First-principles data

With RPBE against the same mixture relaxed again, we obtain for Ag$_7$Na$_6$ in R$\bar{3}$m, rhombohedral (compare: mixture) a RPBE energy relative to the mixture of competing phases of 7 meV per atom.
With RPBE against the same mixture relaxed again, we obtain for Al$_4$W in Cm, monoclinic (compare: mixture) a RPBE energy relative to the mixture of competing phases of 12 meV per atom.
Calculations on IrGa3 in P42/mnm (compare: mixture) with RPBE against the same mixture relaxed again yield a RPBE energy relative to the mixture of competing phases of 10 meV per atom.
With RPBE against the same mixture relaxed again, we obtain for MgBa$_2$Te$_3$ in Pnma, orthorhombic (compare: mixture) a RPBE energy relative to the mixture of competing phases of 22 meV per atom.
Calculations on magnesium nitride chloride (Mg$_2$NCl) in R$\bar{3}$m, rhombohedral (compare: mixture) with RPBE against the same mixture relaxed again yield a RPBE energy relative to the mixture of competing phases of 47 meV per atom.
Calculations on RhSc$_3$C$_4$ in C2/m, monoclinic (compare: mixture) with RPBE against the same mixture relaxed again yield a RPBE energy relative to the mixture of competing phases of 12 meV per atom.